When CH3CHCH adsorbed on the Ir(100) surface is calculated with RPBE//rev-vdW-DF2 (remark: the same calculation in rev-vdW-DF2 missed its lab check; some starts fell apart, so it may be short-lived), the formation energy with CH4(g) and H2(g) as reference states is 2.67 eV.
We ran RPBE//rev-vdW-DF2 on Zr(CH3O)(MeCp) adsorbed on Al-terminated D023-ZrAl3(110) (remark: the same calculation in rev-vdW-DF2 missed its lab check) and found that its energy of formation from Zr(s), CH4(g), H2O(g) and H2(g) is 5.41 eV.
We ran optB88-vdW//rev-vdW-DF2 on F-precovered Mo(110) (10.7 F per nm²) with adsorbed CH2CH2I (simulation cell of 1.12 nm² in the surface plane) (remark: the same calculation in rev-vdW-DF2 missed its lab check on clean surfaces; the layer rearranges into a higher form than its reference, and a lower one may exist; an adsorbed state may be short-lived; the layer has a lower arrangement that the search missed) and found that its E_form (ref. CH4(g), HI(g), H2(g)) is 0.66 eV.
When an O vacancy near the interface of amorphous Al2O3 on monolayer WSe2 (3-coordinate site (bonded to Al) in a-Al2O3, 4.8 Å away from interface 1, electron chemical potential at the single-layer WSe2 VBM, O2 molecules as reservoir) is calculated with r2SCAN+rVV10 (remark: one site in one model; includes a wider rearrangement of the stack; a lower structure may be missing; not checked against measurements), the formation energy of the defect with charge q = +2 is 5.26 eV.
When NH2 on the Al-terminated (10-11) surface of Ni2Al3 is calculated with RPBE//rev-vdW-DF2 (remark: the same calculation in rev-vdW-DF2 missed its lab check), the formation energy with NH3(g) and H2(g) as reference states is -1.30 eV.
We ran DFT (r2SCAN) on extra H atom at an interstitial site near the amorphous La2O3/amorphous HfO2 interface (on the a-HfO2 side, 5.2 Å from interface 1, bonds: 1 O at charge +1, 3 Hf at charge -1, Fermi level at the valence band maximum of a-La2O3, chemical potential from H2 molecules) (remark: one site in one model; not checked against measurements) and found that its formation energy of the defect with charge q = +1 is -1.52 eV and its formation energy of the defect with charge q = -1 is 3.07 eV.
When Cl on O's site in amorphous Ga-Zn oxide (Ga:Zn = 1:1) (at an O site originally bonded to Ga at 1.85 Å, Ga at 1.89 Å, Zn at 1.97 Å, Fermi level at the conduction band minimum, against ½Cl2 and ½O2) is calculated with hybrid DFT (HSE06) (remark: a learned potential made the glass; not checked against measurements; one site in one model; includes a lasting rearrangement of the glass), the formation energy at charge -1 is 2.96 eV.
We ran optB88-vdW//rev-vdW-DF2 on AlF2 adsorbed on Rh(100) (remark: the same calculation in rev-vdW-DF2 missed its lab check) and found that its formation energy relative to Al(s), HF(g) and H2(g) is -4.44 eV.
When an O vacancy close to the interface of polar 4H-SiC surfaces with nitrided SiO2 (2.0 Å into the amorphous SiO2 from interface 1, the Si face, (0001), of 4H-SiC against nitrided SiO2, at a site bonded to 2 Si, Fermi level at the VBM of 4H-SiC, against O2 molecules) is calculated with HISS (remark: one site in one model; the carrier is trapped on other atoms nearby; its rebonding leaves an atom further out short of a bond; not checked against measurements), the formation energy of the defect with charge q = +1 is 3.47 eV.
We ran rev-vdW-DF2 on Ru(dmpd) adsorbed on Ru(10-15) precovered with 13.3 O per nm² (1.35 nm² cell, dmpd: 2,4-dimethylpentadienyl) (remark: this method missed its lab check on clean surfaces; the search may have missed a lower arrangement of the layer) and found that its formation energy relative to Ru(s), CH4(g) and H2(g) is 5.82 eV.
When AlH(dmap) adsorbed on Al/Cu-terminated η2-CuAl(001) (axes b < c < a) (dmap: 1-dimethylamino-2-propoxide) is calculated with rev-vdW-DF2 (remark: this method missed its lab check), the formation energy with Al(s), CH4(g), H2O(g), NH3(g) and H2(g) as reference species is 1.52 eV.
When CH2CHCO adsorbed on the Ni(111) surface is calculated with rev-vdW-DF2 (remark: this method missed its lab check), the E_form (ref. CH4(g), H2O(g), H2(g)) is 3.26 eV.
When a V_As defect in the vicinity of the interface between Al2O3 and the Ga-terminated (001) surface of GaAs (4.7 Å into the GaAs from interface 1, the upper cation-terminated (001) face of GaAs against Al2O3, at a site bonded to 4 Ga, Fermi level at the VBM of GaAs, against grey As) is calculated with hybrid DFT (HSE06) (remark: one site in one model; a nearby site is lower; a lower state of another sort isn't counted; not checked against measurements), the formation energy of the defect with charge q = +3 is 3.21 eV.
We ran hybrid DFT (HSE06) on substitutional magnesium (Mg_Ga) near the interface in an amorphous Al2O3-on-InGaZnO4 stack, both layers amorphous (0.2 Å into the amorphous InGaZnO4 from interface 2, at a site bonded to 5 O, Fermi level at the VBM of amorphous InGaZnO4, against hcp Mg and α-Ga) (remark: one site in one model; a hybrid's energy for a metal is a doubtful reference; not checked against measurements) and found that its formation energy of the defect with charge q = +1 is -2.42 eV, its formation energy of the defect with charge q = 0 is -0.54 eV and its formation energy of the defect with charge q = -1 is 1.07 eV.
We ran HISS on extra C atom at an interstitial site near the amorphous HfO2/amorphous InGaZn4O7 interface (0.4 Å into the amorphous HfO2 from interface 2, bonded to 3 O at charge +4, bonded to 2 O + 1 Zn at charge +2, Fermi level at the VBM of amorphous InGaZn4O7, against graphite) (remark: one site in one model; not checked against measurements) and found that its formation energy of the defect with charge q = +2 is -4.15 eV.
When amorphous indium zinc oxide (In:Zn = 1:3 in atomic ratio) with interstitial oxygen (at a site where it sits at charge 0 as a peroxide ion, one O bonded to Zn at 1.98, 2.04 and 2.42 Å, the other O to Zn at 1.98 and 2.04 Å, EF at the CBM, referenced to ½O2) is calculated with DD-PBE0 (remark: a learned potential made the glass; not checked against measurements, and a related check on crystals missed; one site in one model; includes a lasting rearrangement of the glass), the formation energy at charge -2 is -1.05 eV.